{"compound": "tetragonal BiOBr", "space_group": "P4/nmm", "method": "HSE06 with spin-orbit coupling", "offset of the lowest direct bandgap above the fundamental bandgap (HSE06 hybrid functional with spin–orbit interaction) [eV]": 0.20, "Eg(HSE06) − Eg(HSE06+SOC) [eV]": 0.36}